First-principles data

r2SCAN meta-GGA gives a (010) slab of orthorhombic Mg₄La₂PtAg intermetallic (Amm2, No. 38) (8.8 Å thick film) a theoretical band gap of 0.0 eV.
HSE06 hybrid DFT gives a (010) slab of orthorhombic InAl₂AsSb₂ (Imm2, No. 44) (12.9 Å thick film) a theoretical band gap of 1.3 eV.